formula; space group; system; functional; remark; γ_surf [J/m^2]
Ba3Ca; P4/mmm; (110) slab, 6.8 Å film; GGA-PBEsol; -; 0.4
BiCl6CuTl; C2; (100) slab, 13.8 Å film; GGA-PBEsol; -; 0.2
imiterite (Ag2HgS2); P21/c; (100) surface, 11.6 Å film; r²SCAN+D3(BJ)-ATM; -; 0.6
CoSi4Ti; R-3m; (11-20) slab, 9.0 Å film; optB86b-vdW; doubtful: it includes the strain energy of another functional's geometry; 1.9